Computed values

Al1 Ga3 N3 P1 in #160, oxygen substitutional on nitrogen, 1 in 12
functional: r²SCAN
calculated gap between filled and empty levels: 0.000 eV

Pd2 Te3, thin film exposing the (10-10) face, about 11 Å thick
functional: HSE
work function: 4.85 eV

niobium(II) oxide (NbO) in #221
functional: revTPSS
density of states within about 0.4 eV of the Fermi level: 0.397 states/eV per atom

Ni4 Pt5(001) slab in #12, 7.6 Å film
functional: GGA-PBEsol
surface energy: 2.32 J/m²

Cu2 Mn1 S4 Si1(100) slab in #121, 5.3 Å film
functional: r²SCAN
surface energy: 0.58 J/m²

C1 O2 Ti6(001) slab in #58, 8.9 Å film
functional: PBEsol+DMFT
largest lasting moment of a d shell in the paramagnet: 0.232 μB
largest instantaneous moment of a d shell: 1.597 μB
mass enhancement of the quasiparticles: 1.247

Ge1 Mo1 Zr1(010) slab in #62, 3.5 Å film
functional: HISS
remark: doubtful: it includes the strain energy of another functional's geometry
surface energy: 2.30 J/m²

Ga4 In4 Mg1 in #139, neutral hydrogen interstitial, 27-atom cell, from the pure elements
functional: PET-OMat-S (machine-learned potential)
remark: doubtful: it relaxed to a cell whose proportions differ from the given one's by over 8%
formation energy: 0.86 eV

As1 Sc4 Se4(110) slab in #87, 12.0 Å film
functional: r²SCAN
density of states within about 0.2 eV of the Fermi level: 0.315 states/eV per atom

La6GaSn2 in P-62m, (10-10) surface, 7.1 Å film
functional: GGA-PBEsol
surface energy: 0.99 J/m²

Br1 Cl1 Ge1 I2 Rb2 in #71
functional: r²SCAN
mean distance from I to its nearest neighbour: 3.019 Å

β-SrHN(001) slab, 11.1 Å film
functional: r²SCAN
electron affinity: 0.97 eV

In2 Li1 Pt1 in #225
functional: r²SCAN
density of states within about 0.4 eV of the Fermi level: 0.220 states/eV per atom

Ca1 Ga2 Ru1(100) slab in #62, 3.7 Å film
functional: GGA-PBEsol
density of states within about 0.2 eV of the Fermi level: 0.939 states/eV per atom

Ge1 Sc1 Se1(100) slab in #129, 11.0 Å film
functional: r²SCAN
surface energy: 1.07 J/m²

La2Lu4IrTe2 in Amm2
functional: DFT-LDA
density of states within about 0.4 eV of the Fermi level: 0.851 states/eV per atom

Pb2 Se1 Te1 in #25, bismuth substitutional on selenium, 1 in 8
functional: GGA-PBEsol
substitution energy: 1.67 eV

Ba3 Cu2 O6(101) slab in #139, 11.5 Å film
functional: optPBE-vdW
remark: doubtful: it includes the strain energy of another functional's geometry
surface energy: 0.74 J/m²

In2 Mn1 Se6 Zr2(110) slab in #12, 10.9 Å film
functional: GGA-PBEsol
largest spin moment on one atom: 4.165 μB

Hf1 N4 Ti2 Zr1 in #166
functional: HSE
calculated band gap: 0.00 eV

Ta5Mo3 in P4/mmm, (110) surface, 6.8 Å film
functional: r²SCAN
surface energy: 2.83 J/m²

C4 Nb1 Ta1 Ti2 in #25, phosphorus substitutional on carbon (site 4 of 4), 1 in 16
functional: r²SCAN+SOC
density of states within about 0.4 eV of the Fermi level: 0.303 states/eV per atom

Ge1 La2 Ru2 Si1 in #99
functional: HSE12
calculated band gap: 0.00 eV

Co3 Fe4 Ni9 in #166
functional: r²SCAN
density of states within about 0.4 eV of the Fermi level: 0.591 states/eV per atom
spin polarisation near the Fermi level: -52.35 %
shear modulus (Hill average): 85.13 GPa
Young's modulus (Hill average): 225.0 GPa
elastic constant C11: 371.5 GPa
elastic constant C12: 168.2 GPa

Ni1 Rh2 Zn3 in #164
functional: MACE-MPA-0 (machine-learned potential)
bulk modulus: 158 GPa

Au1 Sb1 Sn4 in #15
functional: HISS
density of states within about 0.4 eV of the Fermi level: 0.403 states/eV per atom

Se3 Te1 W2 in #10
functional: rVV10
lowest optical phonon at the zone centre (negative if imaginary): 19.54 cm⁻¹

Fe5 Hf6 Ni1 in #12
functional: r²SCAN
density of states within about 0.4 eV of the Fermi level: 0.576 states/eV per atom

LaCoAs2 in P4/nmm, (100) surface, 11.7 Å film
functional: GGA-PBEsol
work function: 3.56 eV

niobium diarsenide (NbAs2) in #12, (100)-oriented surface, 8.1 Å film
functional: r²SCAN
surface energy: 1.50 J/m²

Ba5 S4 Te1 in #71
functional: MACE-MPA-0 (machine-learned potential)
volume: 35.8 Å³ per atom

Br3 Rh1 Te6 in #167, selenium substitutional on tellurium, 4.17% Se
functional: r²SCAN+D3(BJ)
lattice constant a: 14.76 Å
lattice constant c: 9.785 Å
mean distance from the doped site to its 4 nearest neighbours: 2.737 Å
change in volume per atom: -0.631 %